compound & system & functional & remark & reaction energy for substituting F for Ti, consuming HF(g) and yielding ½ H$_2$(g) and Ti(s) [eV] \\
\hline
F in place of one Ti atom 5.1 Å below the Si/Ti-terminated TiSi(210) surface & axes b < c < a, F relaxes off the site & RPBE on rescaled rev-vdW-DF2 geometries & the same calculation in rev-vdW-DF2 missed its lab check on pure metals & 4.25 \\